amorphous In-Ga-O with In:Ga = 1:1, In atom (bonded to 6 O; 3.68 Å from the defect) at interstitial H (charge -1; as H on metal; nearest metals Ga at 1.7 Å, Ga at 2.2 Å, In at 2.3 Å, In at 2.9 Å and Ga at 3.1 Å)
functional: LAK on r2SCAN geometries
remark: such values missed their lab check, which had only other elements; a learned potential made the glass; usually not the lowest form at this charge; includes a lasting rearrangement of the glass
C_Q(¹¹⁵In): -223 MHz

clean (-111)-oriented monoclinic HfO2 surface, surface Hf atom (bonded to 7 O, and to O of the adsorbate; 1.5 Å below the adsorbate-free surface's top heavy atom) beside reacted H2O2 (split into HO2 (on Hf) and H (on O)), adsorbed at a surface density of 0.76 × 10¹⁴ per cm²
functional: r2SCAN on r2SCAN+rVV10 geometries
remark: other products may be lower
ground-state QTAIM charge of Hf: 2.65 e
QTAIM charge of Hf in the presence of the core hole, including the hole's charge: 2.79 e

layered hexagonal (held flat) GaN with Lu on 16.7% of the cation sites, clamped to the wurtzite phase's (0001) plane at +1% biaxial strain, one quasi-random Ga40Lu8N48 cell
functional: r2SCAN+rVV10
effective coordination of Ga atoms: 3.1
d_mean(Ga), bond length: 1.879 Å
effective coordination of Lu atoms: 4.3
d_mean(Lu), bond length: 2.147 Å
effective coordination of N atoms: 3.0
d_mean(N), bond length: 1.900 Å

amorphous In-Ga-Zn oxide (In:Ga:Zn = 3:1:2), O atom (bonded to 2 In, 1 Ga and 1 Zn; 2.86 Å from the defect) at an O vacancy (charge +2; the missing O was bonded to 3 In and 1 Zn; nearest metals In at 2.4 Å, In at 2.4 Å, In at 2.4 Å, Zn at 2.9 Å and In at 3.2 Å)
functional: r2SCAN
remark: such values missed their lab check; a learned potential made the glass
C_Q(¹⁷O): -3.93 MHz
EFG asymmetry parameter η: 0.34

Si DB with three O nearest neighbours near the Si(110)/SiO2 interface (model #2), 3.5 Å into the amorphous SiO2 from interface 1, total charge 0, reaction: Si• + H2 → Si-H + H
functional: r2SCAN + transition-state theory with a kT/h prefactor
remark: one path at one site in one model; the same calculation in HSE06 missed its lab check
order of magnitude, log10(k/s⁻¹), of the forward rate with zero-point vibrational energy correction at 125 °C: 6.2
order of magnitude, log10(k/s⁻¹), of the forward rate with zero-point vibrational energy correction at 400 °C: 9.1
log10 k_r (s⁻¹, ZPE-corrected, T = 125 °C): 11.0
log10 k_r (s⁻¹, ZPE-corrected, T = 400 °C): 12.0

the gas-phase reaction SiH3(OH) → SiH2 + H2O
functional: ωB97M-V//PBE0-D3(BJ)
remark: not checked against measurements
enthalpy change of the reaction at 298 K: 303.5 kJ mol⁻¹
ΔG (298 K, 1 bar): 262 kJ mol⁻¹
ΔG (500 K, 1 bar): 234 kJ mol⁻¹
ΔG (700 K, 1 bar): 206 kJ mol⁻¹

CCHCH(O)CC on Ru(10-15)
functional: rev-vdW-DF2
net atoms-in-molecules (AIM) charge of the adsorbate: -1.72 e
change in work function due to adsorption of one adsorbate per 1.35 nm²: -0.11 eV
highest harmonic vibrational frequency of the adsorbate: 3001 cm^-1

GaCl3 adsorbed on the amorphous Al2O3 surface carrying 7.2 OH per square nanometre, not dissociated, surface concentration 0.90E14 cm-2
functional: RPBE-D3//r2SCAN+rVV10
remark: not checked against measurements; one small patch, and a learned potential made the glass; counts from the monomer, though the vapour can be largely dimers; the surface is metastable, as it has a lower form; a bond of the surface opens
adsorption energy (negative if bound): -1.78 eV

initially bare amorphous InGaZnO4 surface at an adsorbed HCl coverage of 12.0 nm⁻², periodic surface cell, 1.16 nm² in area
functional: HSE06//r2SCAN+rVV10
remark: a rebuilt layer, which a real surface needn't reach; one patch of a glass that a learned potential made
E_VBM − E_vac for the upper half of the slab: -8.74 eV
LUMO energy of the top half of the slab with respect to the vacuum level: -3.90 eV

gas-phase reaction AsCl3 + HF → AsFCl2 + HCl
functional: ωB97M-V//PBE0-D3(BJ)
remark: not checked against measurements; the barrier from the reactants' complex may be much higher
Δ‡H (one step, 298 K, from separated reactants): 101.4 kJ mol⁻¹
one-step free-energy barrier at T = 298 K and p = 1 bar, measured from the isolated reactants: 140 kJ mol⁻¹
one-step free-energy barrier at T = 500 K and p = 1 bar, measured from the isolated reactants: 167 kJ mol⁻¹
one-step free-energy barrier at T = 700 K and p = 1 bar, measured from the isolated reactants: 194 kJ mol⁻¹

reaction CoH(PF3)4(g) + 2 SiH2I2(g) → CoSi(s) + SiI4(g) + 4 PF3(g) + 5/2 H2(g)
functional: ωB97M-V with measured sublimation enthalpies and rev-vdW-DF2's formation energy of the solid
remark: this method missed its lab check
reaction enthalpy ΔH at T = 298 K: -0.50 eV

[CoF(H2O)5]⁺(aq) = [CoF(OH)(H2O)4](aq) + H⁺(aq)
functional: PBE0-D3(BJ)/SMD//B3LYP-D4 with no outer waters and a literature proton hydration energy
remark: the same calculation in ωB97M-V/SMD missed its lab check; the method's mean absolute error on like measurements is 4.1 log units
acid ionization constant (pK_a) at 25 °C: 13.4

product surface of O-H* + MoO2Br2 → O-MoO2Br* + HBr on methylated amorphous SiO2 (a model for SiOCH with 2.8 Si-CH3 and 1.4 OH per square nanometer), reaction MoO2Br* + H2 → MoHOBr(OH)*, 1.45 nm² of surface per supercell
functional: r2SCAN+rVV10
remark: not checked against measurements; one patch of a glass that a learned potential made; the slab may have a lower form
reaction barrier from the adsorbed state: 1.60 eV
TS energy relative to separated reactants: 1.56 eV
energy of the adsorbed products relative to the separated reactants: 0.51 eV

Σ13 (320)[001] symmetric tilt grain boundary in diamond-cubic C
functional: r2SCAN
remark: not checked against measurements
separation energy per unit area with respect to the crystal's relaxed free surfaces: 7.92 J/m²
perfect-crystal cleavage energy for the planes of the boundary: 11.76 J/m²

a single Co adatom at a B step (with a triangular microfacet) of Cu(111)
functional: transition-state theory on r2SCAN+rVV10
remark: this method missed its lab check on barriers; the prefactor is assumed, and may be tenfold off; only a scale, as the barrier is under 3 kT
single-path rate of adatom descent at the step via atomic exchange at 400 °C: 1.6e+11 s⁻¹

Mo(NH)F5* → Mo(NH)F4* + F* on the Mo/N-terminated β-Mo2N(001) surface
functional: rev-vdW-DF2
TS Mo···F distance (bond cleavage): 2.50 Å
magnitude of the imaginary frequency at the transition state in the rigid-slab approximation: 123 cm^-1
net Bader charge of the adsorbate at the transition state: -2.00 e
zero-point energy correction to the forward activation energy: 0.00 eV